{"formula": "B2 Pd2 Rh3", "sg": "C2/m", "xc": "r2SCAN", "states at the Fermi level [per eV per atom]": 0.77}
{"formula": "Al1 C1 Co2 Fe1", "sg": "P4/mmm", "xc": "r2SCAN", "states at the Fermi level [per eV per atom]": 0.32}
{"formula": "Al1 Cu5 Zr6", "sg": "Immm", "xc": "r2SCAN", "states at the Fermi level [per eV per atom]": 0.71}
{"formula": "Au1 Nb1 Rh2", "sg": "Pmmn", "xc": "r2SCAN", "states at the Fermi level [per eV per atom]": 0.60}